Computed values

When a Ru atom (bonded to H and 10 C) of intact adsorbed (benzene)(1,3-cyclohexadiene)ruthenium on dried amorphous SiO2, with strained, exposed Si and 1.4 free OH per nm² (coverage 0.69 per nm²) is calculated with r²SCAN+rVV10 (remark: one small patch, and a learned potential made the glass; the surface is metastable, as it has a lower form), the length of the Ru–H bond is 1.87 angstrom, the min. Ru-C bond distance is 2.11 angstrom, the length of the longest ruthenium–carbon bond is 2.37 angstrom and the Δz above the uppermost heavy atom of the adsorbate-free surface is 2.1 angstrom.